Calculated properties

antimony triselenide (Pnma, orthorhombic), two-dimensional structure, 1-layer slab | LDA | EA 4.44 eV; vs experiment: Sb2Se3 (Pnma): electron affinity 4.15 eV
ordered MoS<sub>1.5</sub>Se<sub>0.5</sub> (Cm, monoclinic), two-dimensional structure, 1-layer slab | PBE+D3(BJ) (remark: doubtful) | EA 4.22 eV
titanium carbide Ti<sub>8</sub>C<sub>5</sub> (R-3m, rhombohedral), O substitutional on C (O<sub>C</sub>) (site 2 of 3), site fraction 1/10 | r²SCAN | density of states within about 0.4 eV of the Fermi energy 0.444 states/eV per atom
Hg<sub>6</sub>SSe<sub>2</sub>Te<sub>3</sub> (P3m1, trigonal) | rVV10 | calculated energy gap between occupied and unoccupied states 0.000 eV
thallium bismuth selenide (R-3m, rhombohedral) | PBE0 | calculated largest E<sub>g</sub> near the Fermi energy 1.262 eV | calculated energy gap between occupied and unoccupied states 1.262 eV
B27 titanium monosilicide, Ge substitutional on Si (Ge<sub>Si</sub>), 12.5% Ge substitution | GGA-PBE | density of states within about 0.4 eV of the Fermi energy 0.427 states/eV per atom
InGaSSe (P3m1, trigonal), neutral In self-interstitial (In<sub>i</sub>), 32-atom supercell, referenced to the pure elements | PET-OMat-S+D3(BJ) (machine-learned potential) | ΔE<sub>f</sub> 1.11 eV
ordered Ge<sub>0.75</sub>Si<sub>0.25</sub> (P6<sub>3</sub>mc, hexagonal), (10-10)-oriented surface, hydrogen-terminated film, 6.8 Å thick | HSE06@PBE | EA 3.18 eV
sodium calcium yttrium selenide Na<sub>3</sub>CaYSe<sub>4</sub> (P-43m, cubic) | r²SCAN | cell parameter a 6.516 angstrom
intermetallic AuCuSn<sub>2</sub> (Imm2, orthorhombic), (010)-oriented surface, 5.3 Å thick film | GGA-PBE | average distance from each atom to its closest neighbor 2.691 angstrom | film thickness measured between the outermost atomic centers 4.881 angstrom | min. internuclear distance 2.471 angstrom
ordered Ge<sub>0.3</sub>Si<sub>0.7</sub> (Imm2, orthorhombic), Ga substitutional on Si (Ga<sub>Si</sub>) (site 2 of 4), 14.3% Ga substitution | GGA-PBEsol | calculated energy gap between occupied and unoccupied states 0.000 eV
wurtzite aluminum phosphide (P6<sub>3</sub>mc, hexagonal) | PBE+rVV10L (remark: doubtful: it includes the strain energy of another functional's geometry) | formation energy -0.60 eV/atom; vs experiment: AlP (F-43m): formation enthalpy -39.8 kcal/mol (298 K)